Simulation summary

compound & space group & system & method & remark & result \\
\hline
HfZr$_{2}$SiO$_{8}$ & Pmm2, no. 25 & same cell size and shape as HfZr$_{2}$TiO$_{8}$ & PBEsol & - & mean distance to the closest neighbouring atom 2.004 Å; average distance from the Si site to its 4 nearest neighbors 1.943 Å \\
PbSiC$_{2}$ & P3m1, no. 156 & under biaxial strain of -3% in the (0001) plane, other dimensions fixed & PBE & - & mean distance to the closest neighbouring atom 1.956 Å; shortest Pb–neighbor distance in the first coordination shell 2.163 Å; maximum distance from Pb to its first-shell neighbors 2.297 Å \\
LaN & Fm$\bar{3}$m, no. 225 & same cell size and shape as InN & PBE & - & mean distance to the closest neighbouring atom 2.354 Å; average distance from the La site to its 6 nearest neighbors 2.354 Å \\
HfZr$_{2}$TiO$_{8}$ & P2, no. 3 & +0.75% shear, axes [010] and [001] & r²SCAN & - & mean distance to the closest neighbouring atom 2.006 Å; shortest Hf–neighbor distance in the first coordination shell 2.022 Å; maximum distance from Hf to its first-shell neighbors 2.145 Å \\
MoSe$_{2}$ & - & 2D sheet, in-plane strain: +0.75%, biaxial & r²SCAN & - & mean distance to the closest neighbouring atom 2.538 Å; z$_{max}$ − z$_{min}$ of the atomic positions 3.294 Å; shortest Mo–neighbor distance in the first coordination shell 2.538 Å; maximum distance from Mo to its first-shell neighbors 2.538 Å \\
In$_{3}$GaSe$_{3}$S & P3m1, no. 156 & under biaxial strain of +1.6% in the (0001) plane, other dimensions fixed & PBE+D3(BJ) & - & mean distance to the closest neighbouring atom 2.603 Å; shortest S–neighbor distance in the first coordination shell 2.562 Å; maximum distance from S to its first-shell neighbors 2.562 Å \\
Mn$_{5}$Si$_{3}$ & P6$_{3}$/mcm, no. 193 & +2% [11$\bar{2}$0] uniaxial strain, lateral dimensions fixed & PBEsol & - & mean distance to the closest neighbouring atom 2.296 Å; shortest Si–neighbor distance in the first coordination shell 2.292 Å; maximum distance from Si to its first-shell neighbors 2.709 Å \\
Ag2CdTl & Pmm2 & -3% uniaxial strain along [100], other dimensions held & PBE & - & mean distance to the closest neighbouring atom 2.994 Å; shortest Cd–neighbor distance in the first coordination shell 2.968 Å; maximum distance from Cd to its first-shell neighbors 3.280 Å \\
Ge$_{5}$Si$_{9}$ & Imm2, no. 44 & +2.25% shear, axes [100] and [001] & PBEsol & - & mean distance to the closest neighbouring atom 2.371 Å; shortest Ge–neighbor distance in the first coordination shell 2.385 Å; maximum distance from Ge to its first-shell neighbors 2.442 Å \\
VTe$_{2}$ & - & 2D sheet, same cell size and shape as MoTe$_{2}$ & PBEsol & - & mean distance to the closest neighbouring atom 2.675 Å; z$_{max}$ − z$_{min}$ of the atomic positions 3.517 Å; average distance from the V site to its 6 nearest neighbors 2.675 Å \\
alpha-quartz SiO2 & P3221 & +2.4% biaxial strain in the (0001) plane, other dimensions held & PBEsol & - & mean distance to the closest neighbouring atom 1.622 Å; shortest Si–neighbor distance in the first coordination shell 1.622 Å; maximum distance from Si to its first-shell neighbors 1.624 Å \\
Mo$_{2}$SeTe$_{3}$ & P3m1, no. 156 & under biaxial strain of +1% in the (0001) plane, other dimensions fixed & rev-vdW-DF2 & - & mean distance to the closest neighbouring atom 2.676 Å; shortest Te–neighbor distance in the first coordination shell 2.724 Å; maximum distance from Te to its first-shell neighbors 2.736 Å \\
CuCrS2 & R-3m & -3% uniaxial strain along [0001], other dimensions held & PBEsol & - & mean distance to the closest neighbouring atom 2.140 Å; shortest S–neighbor distance in the first coordination shell 2.074 Å; maximum distance from S to its first-shell neighbors 2.336 Å \\
BiSbS3 & - & sheet, +2.4% biaxial strain in its plane & PBEsol & - & mean distance to the closest neighbouring atom 2.743 Å; z$_{max}$ − z$_{min}$ of the atomic positions 6.356 Å; shortest Bi–neighbor distance in the first coordination shell 2.727 Å; maximum distance from Bi to its first-shell neighbors 2.963 Å \\
TiNbSi4 & F222 & +1.6% uniaxial strain along [100], other dimensions held & PBEsol & - & mean distance to the closest neighbouring atom 2.545 Å; shortest Si–neighbor distance in the first coordination shell 2.528 Å; maximum distance from Si to its first-shell neighbors 3.243 Å \\
MoReS$_{4}$ & - & 2D sheet & PBE & - & mean distance to the closest neighbouring atom 2.395 Å; z$_{max}$ − z$_{min}$ of the atomic positions 3.270 Å; lattice constant a 3.141 Å; lattice parameter b 5.563 Å; average distance from the Mo site to its 6 nearest neighbors 2.427 Å \\
MgAl & R$\bar{3}$m, no. 166 & +1.5% [1$\bar{1}$00] uniaxial strain, lateral dimensions fixed & PBEsol & - & mean distance to the closest neighbouring atom 2.975 Å; shortest Mg–neighbor distance in the first coordination shell 2.975 Å; maximum distance from Mg to its first-shell neighbors 3.069 Å \\
cubic Cs$_{3}$Sb & - & under biaxial strain of +2.4% in the (110) plane, other dimensions fixed & PBE & - & mean distance to the closest neighbouring atom 4.075 Å; shortest Sb–neighbor distance in the first coordination shell 4.070 Å; maximum distance from Sb to its first-shell neighbors 4.156 Å \\
SnSiO$_{4}$ & Cmmm, no. 65 & +1.8% shear, axes [100] and [001] & PBE & - & mean distance to the closest neighbouring atom 1.852 Å; shortest Si–neighbor distance in the first coordination shell 1.775 Å; maximum distance from Si to its first-shell neighbors 1.881 Å \\
Hf$_{4}$Co$_{7}$Ge$_{6}$ & Im$\bar{3}$m, no. 229 & under biaxial strain of +1.5% in the (110) plane, other dimensions fixed & PBE & - & mean distance to the closest neighbouring atom 2.520 Å; shortest Ge–neighbor distance in the first coordination shell 2.423 Å; maximum distance from Ge to its first-shell neighbors 2.539 Å \\
In$_{3}$As$_{2}$Sb & P3m1, no. 156 & +3.6% shear, axes [1$\bar{1}$00] and [0001] & PBEsol & - & mean distance to the closest neighbouring atom 2.677 Å; shortest As–neighbor distance in the first coordination shell 2.633 Å; maximum distance from As to its first-shell neighbors 2.683 Å \\
CoAgAl & P3m1 & on the lattice of CoCuAl & PBE & - & mean distance to the closest neighbouring atom 2.438 Å; average distance from the Ag site to its 12 nearest neighbors 2.661 Å \\
Pt$_{7}$NiGe$_{3}$Si$_{5}$ & Pm, no. 6 & under biaxial strain of +2.4% in the (001) plane, other dimensions fixed & PBEsol & - & mean distance to the closest neighbouring atom 2.432 Å; shortest Pt–neighbor distance in the first coordination shell 2.405 Å; maximum distance from Pt to its first-shell neighbors 3.088 Å \\
GdYTe2 & P-6m2 & +2.4% biaxial strain in the (11-20) plane, other dimensions held & PBEsol & - & mean distance to the closest neighbouring atom 3.130 Å; shortest Te–neighbor distance in the first coordination shell 3.121 Å; maximum distance from Te to its first-shell neighbors 3.170 Å \\
CoCrS2Br2 & - & sheet, +0.8% biaxial strain in its plane & PBEsol & - & mean distance to the closest neighbouring atom 2.327 Å; z$_{max}$ − z$_{min}$ of the atomic positions 5.452 Å; shortest Co–neighbor distance in the first coordination shell 2.228 Å; maximum distance from Co to its first-shell neighbors 2.381 Å \\
In$_{3}$Al$_{2}$As$_{2}$Sb$_{3}$ & Imm2, no. 44 & under biaxial strain of -2.25% in the (001) plane, other dimensions fixed & PBE & - & mean distance to the closest neighbouring atom 2.639 Å; shortest As–neighbor distance in the first coordination shell 2.515 Å; maximum distance from As to its first-shell neighbors 2.662 Å \\
NbNO$_{5}$ & P4/nmm, no. 129 & - & PBEsol & doubtful & mean distance to the closest neighbouring atom 1.501 Å; c lattice constant 3.916 Å \\
BaCaAl8 & Cmmm & on the lattice of BaSrAl8 & PBE & - & mean distance to the closest neighbouring atom 2.828 Å; average distance from the Ca site to its 16 nearest neighbors 3.534 Å \\
Ta$_{2}$Mo & Fmmm, no. 69 & same cell size and shape as W$_{2}$Mo & PBEsol & - & mean distance to the closest neighbouring atom 2.692 Å; average distance from the Ta site to its 8 nearest neighbors 2.735 Å \\
CeHf$_{3}$Si$_{4}$ & Pm, no. 6 & +1% [100] uniaxial strain, lateral dimensions fixed & r²SCAN & - & mean distance to the closest neighbouring atom 2.620 Å; shortest Ce–neighbor distance in the first coordination shell 2.849 Å; maximum distance from Ce to its first-shell neighbors 3.075 Å \\
TaNbN$_{2}$ & Pmm2, no. 25 & +3% shear, axes [100] and [001] & PBEsol & - & mean distance to the closest neighbouring atom 2.184 Å; shortest N–neighbor distance in the first coordination shell 2.172 Å; maximum distance from N to its first-shell neighbors 2.266 Å \\
AlSb & - & 2D sheet, uniaxial strain ε$_{yy}$ = +0.75%, y in-plane and ⊥ shortest lattice vector & PBEsol & - & mean distance to the closest neighbouring atom 2.789 Å; z$_{max}$ − z$_{min}$ of the atomic positions 5.935 Å; shortest Al–neighbor distance in the first coordination shell 2.768 Å; maximum distance from Al to its first-shell neighbors 2.811 Å; resulting in-plane strain in the transverse direction -0.963 % \\